Task: estimate the rev-vdW-DF2//r²SCAN+rVV10 result for the etch step *Al + *NH2 + HF(g) + NH3(g) → *Al-F + NH3(g) + NH3(g) (HF turning NH2 into NH3, with NH3 as the proton's relay) on AlN(0001) with 75% of the top-layer Al atoms terminated by NH2 and 25% by NH3 (1.00 nm² slab model) (remark: not checked against measurements; includes a rearrangement after desorption; the polar slab has an unscreened field).
Answer: combined desorption energy of the two volatile products -2.02 eV

Task: estimate the ωB97M-V//r²SCAN+rVV10 result for the etch step *Al + *OH + HF(g) + NH3(g) → *Al-F + H2O(g) + NH3(g) (HF turning OH into H2O, with NH3 as the proton's relay) on hydroxylated (0001) face of α-phase Al2O3 carrying 15.3 × 10¹⁴ bridging OH/cm² (A = 1.37 nm² per surface cell) (remark: not checked against measurements; a better way to the gas may need less; a surface atom is also pulled from its site).
Answer: desorption energy (E_des) of both product molecules 1.64 eV